Ga4NAs2Sb [I-42m], (100) surface, 5.5 Å film | PET-OMat-S+D3(BJ) (machine-learned potential) | surface energy: 0.93 J/m2
Mo2C (dimolybdenum carbide) [No. 166], (11-20) slab, 5.9 Å film | HISS (remark: doubtful: it includes the strain energy of another functional's geometry) | surface energy: 3.55 J/m2
GdPdTl(10-10) surface [No. 189], 13.3 Å film | HISS (remark: doubtful: it includes the strain energy of another functional's geometry) | surface energy: 1.24 J/m2
MgLa2PtO6(010) surface [No. 14], 11.3 Å film | PBEsol | surface energy: 1.53 J/m2
VMo [Pm-3m], (110) surface, 8.6 Å film | LDA (VWN) (remark: doubtful: it includes the strain energy of another functional's geometry) | surface energy: 3.10 J/m2
In2SnSe(110) surface [No. 122], 4.5 Å film | WC (remark: doubtful: it includes the strain energy of another functional's geometry) | surface energy: 0.34 J/m2
Cs2KRhCl6(110) surface [No. 225], 14.9 Å film | r2SCAN+SOC (remark: doubtful: it includes the strain energy of another functional's geometry) | surface energy: 0.23 J/m2
HfCo2Ga5 [I4/mmm], (100) surface, 7.8 Å film | PBEsol | surface energy: 1.75 J/m2
YRe4Si2(001) surface [No. 136], 8.2 Å film | PBEsol | surface energy: 3.04 J/m2
Y3RhAl3Sn2(10-10) surface [No. 189], 12.4 Å film | r2SCAN | surface energy: 1.07 J/m2
Ag3CuIn3 [P63/mmc], (10-11) surface, 7.6 Å film | rev-vdW-DF2 (remark: doubtful: it includes the strain energy of another functional's geometry) | surface energy: 0.83 J/m2
In2AlAs3(100) surface [No. 5], 12.6 Å film | r2SCAN | surface energy: 0.69 J/m2
RhPSe(110) surface [No. 198], 8.2 Å film | PBEsol | surface energy: 1.94 J/m2
EuZn2Sn2 [P4/nmm], (100) surface, 6.8 Å film | PBEsol | surface energy: 0.72 J/m2
Ti2MoAl [P4/mmm], (110) surface, 13.7 Å film | r2SCAN | surface energy: 2.27 J/m2
MgZn3S3Se [P3m1], (11-20) surface, 9.7 Å film | PET-MAD-S 1.6+D3(BJ) (machine-learned potential) | surface energy: 0.65 J/m2
Zr2TiNi(110) surface [No. 99], 6.5 Å film | EAM (force field) | surface energy: 1.63 J/m2
In3Al2Sb5(100) surface [No. 44], 9.0 Å film | HSE06 | surface energy: 0.48 J/m2
Ba4CaAg [P4/mmm], (110) surface, 5.8 Å film | HISS (remark: doubtful: it includes the strain energy of another functional's geometry) | surface energy: 0.30 J/m2
YHfIr2 [P4/mmm], (110) surface, 6.8 Å film | vdW-DF2 | surface energy: 1.25 J/m2
TbNi2B2C [I4/mmm], (100) surface, 7.0 Å film | HSE12 (remark: doubtful: it includes the strain energy of another functional's geometry) | surface energy: 2.30 J/m2
Ca3PtGa3Sn2(10-10) surface [No. 189], 18.7 Å film | r2SCAN | surface energy: 0.81 J/m2
Ti2TaC2N(10-10) surface [No. 164], 5.3 Å film | WC (remark: doubtful: it includes the strain energy of another functional's geometry) | surface energy: 3.85 J/m2
HfTa2MoC4(010) surface [No. 12], 4.7 Å film | HSE12+SOC (remark: doubtful: it includes the strain energy of another functional's geometry) | surface energy: 3.63 J/m2
Y3PtGa3Sn2(10-10) surface [No. 189], 12.5 Å film | SG4 (remark: doubtful: it includes the strain energy of another functional's geometry) | surface energy: 0.92 J/m2
WMoCr [P3m1], (11-20) surface, 8.6 Å film | PET-OMat-S (machine-learned potential) | surface energy: 3.00 J/m2
CaAg2Zn2(100) surface [No. 139], 6.3 Å film | r2SCAN | surface energy: 0.90 J/m2
TiTa2Mo(010) surface [No. 71], 4.6 Å film | r2SCAN | surface energy: 2.48 J/m2
Sr2ZnGeN(010) surface [No. 11], 7.5 Å film | PBEsol | surface energy: 0.98 J/m2
VMnFeAl(110) surface [No. 216], 6.0 Å film | r2SCAN (remark: doubtful: the cells may be in different spin or electronic states, so their differences needn't come from the stated change) | surface energy: 1.95 J/m2
D024 TiPt3(0001) surface [No. 194], 11.2 Å film | PBEsol | surface energy: 2.11 J/m2
CaYSe2F(100) surface [No. 129], 4.0 Å film | HSE06 (remark: doubtful: it includes the strain energy of another functional's geometry) | surface energy: 0.45 J/m2